DD-PBE0 gives C14H14Cl2ZnN2O (space group P-1) (on the lattice of C14H14Cl2HgN2O) a calculated band gap Eg of 4.13 eV.
HSE06 predicts that U2BiN2 (space group I4/mmm, no. 139) (+0.8% isotropic strain within the (001) plane) has an electronic DOS in a window of about ±0.2 eV centered on the Fermi energy of 0.481 states/eV per atom, a spin polarization near the Fermi level of 55.01 % and a maximum spin magnetic moment on a single atom of 1.406 μB.